{"compound": "ordered CrAl0.5Ga0.5S3", "space_group": "Cm", "method": "r²SCAN+rVV10", "mean nearest-neighbour (NN) distance of aluminum for a coordination number of 4 [Å]": 2.247, "mean nearest-neighbour (NN) distance of gallium for a coordination number of 4 [Å]": 2.270}
{"compound": "B2AlInPAs3", "space_group": "Cm", "method": "r²SCAN", "mean nearest-neighbour (NN) distance of aluminum for a coordination number of 4 [Å]": 2.382, "mean nearest-neighbour (NN) distance of indium for a coordination number of 4 [Å]": 2.491}